Ge, nitrogen–nitrogen complex (N_{Ge}–N_{Ge}), at the measured lattice, charge 0, atom: N with 3 Ge at 1.94 Å, part of the defect by HSE06 ΔSCF on r²SCAN geometries (remark: such values missed their lab check; one k-point can split like atoms by about 0.3 eV) => N 1s core-level shift with respect to N_Ge in the -1 charge state 0.46 eV